{"compound": "tetragonal ordered Hf0.5Zr0.5N", "space_group": "P4/nmm, no. 129", "method": "DFT-PBE", "formation energy [eV/atom]": -1.70}
{"compound": "In2GaSb3", "space_group": "P-3m1", "method": "MACE-MPA-0 (machine-learned potential)", "formation energy [eV/atom]": 0.02}
{"compound": "trigonal PtNiAl3", "space_group": "P3m1, no. 156", "method": "DFT-r2SCAN", "remark": "doubtful: it includes the strain energy of another functional's geometry", "formation energy [eV/atom]": -0.86}
{"compound": "Pb4Sn2Nb2O13", "space_group": "Imm2", "method": "DFT-PBE", "remark": "doubtful: it includes the strain energy of another functional's geometry", "formation energy [eV/atom]": -1.78}
{"compound": "phenacite-type Ge3N4", "measured": "Ge3N4 (phase not stated): formation enthalpy = -15.7 kcal/mol (298 K)", "method": "DFT-PBEsol", "remark": "doubtful", "formation energy [eV/atom]": -0.14}
{"compound": "monoclinic HfWO5", "space_group": "Pm, no. 6", "method": "DFT-PBE", "formation energy [eV/atom]": -2.65}
{"compound": "orthorhombic Ba3HfTi2O9", "space_group": "Pmm2, no. 25", "method": "DFT-PBE", "formation energy [eV/atom]": -3.22}
{"compound": "tetragonal LaB4", "space_group": "P4/mbm, no. 127", "method": "PET-MAD-S 1.6 (machine-learned potential)", "formation energy [eV/atom]": -0.62}
{"compound": "orthorhombic Fe2CoPdNi4", "space_group": "Pmmm, no. 47", "method": "DFT (LDA)", "remark": "doubtful: it includes the strain energy of another functional's geometry", "formation energy [eV/atom]": 0.00}
{"compound": "monoclinic ThCN", "space_group": "C2/m, no. 12", "method": "DFT-PBEsol", "formation energy [eV/atom]": -0.96}
{"compound": "trigonal SnHf3O8", "space_group": "P3m1, no. 156", "method": "DFT-r2SCAN", "remark": "doubtful: it includes the strain energy of another functional's geometry", "formation energy [eV/atom]": -3.01}
{"compound": "tetragonal Ba2SrSn3O9", "space_group": "P4/mmm, no. 123", "method": "DFT-PBE", "formation energy [eV/atom]": -2.16}
{"compound": "BaSrAs", "space_group": "I4/mmm", "method": "DFT-PBE", "formation energy [eV/atom]": -0.80}
{"compound": "orthorhombic SrNiO2", "space_group": "Pnma, no. 62", "method": "DFT-PBE", "remark": "doubtful: it includes the strain energy of another functional's geometry", "formation energy [eV/atom]": -1.75}
{"compound": "tetragonal Cu2GaBS4", "space_group": "I-4, no. 82", "method": "DFT-PBEsol", "formation energy [eV/atom]": -0.52}
{"compound": "trigonal ordered In0.5Ga0.5N", "space_group": "P3m1, no. 156", "method": "PET-MAD-S 1.6 (machine-learned potential)", "formation energy [eV/atom]": -0.32}